## Nb2Sr3CS4 [P312, #149]
r2SCAN meta-GGA results
volume per atom: 21.7 A^3/atom

## YMn2B2 (yttrium manganese boride) [I4/mmm, #139]
r2SCAN meta-GGA results
volume per atom: 12.4 A^3/atom

## MnCoNi2Si2 (manganese cobalt nickel silicide) [P-3m1, #164]
r2SCAN meta-GGA results
volume per atom: 11.2 A^3/atom

## Sc2SnS4 (scandium tin sulfide) [C2/m, #12]
r2SCAN+rVV10 results
volume per atom: 23.0 A^3/atom